First-principles data

We ran r2SCAN+rVV10 on CoPt2Ni9 (P-3m1) and found that its magnetic moment is 0.81 μB per atom.
When a (001)-oriented surface of Hf2CrN3 (Immm) (slab thickness = 9.2 Å) is calculated with HSE06, the magnetic moment is 0.59 μB per atom.
When the (11-20) surface of Na2TaVSe4 (P-6m2) (8.6 Å film) is calculated with optPBE-vdW, the magnetic moment is 0.25 μB per atom.
When YMn3Al2Ga2O12 (C2/m) is calculated with LDA (remark: not the ground state), the magnetic moment is 0.60 μB per atom.
We ran r²SCAN on Ba2UCuO6 (I4/m) and found that its magnetic moment is 0.10 μB per atom.
When the (010) surface of RuCoCu2Al5 (Imm2) (12.3 Å film) is calculated with MS-PBEl, the magnetic moment is 0.17 μB per atom.
We ran r²SCAN on a film with its surfaces parallel to the (010) planes of Cu3GeO4 (roughly 11 angstroms thick, using the ordered phase's crystallographic axes, outermost oxygen atoms replaced by selenium) and found that its magnetic moment is 0.05 μB per atom.
When PuOCl (P4/nmm) is calculated with sX-LDA, the magnetic moment is 1.67 μB per atom.